Ta in place of one Si atom in the top plane of the Si-terminated ZrSi2(021) surface, axes c < a < b by rev-vdW-DF2 => z(Ta) − z(top atoms of clean surface) 0.24 angstrom, off-centre displacement of the tantalum atom 0.27 angstrom, closest tantalum–silicon contact distance 2.51 angstrom, closest tantalum–zirconium contact distance 2.91 angstrom, Ta Bader charge -0.18 e, maximum displacement of the host atoms 0.09 angstrom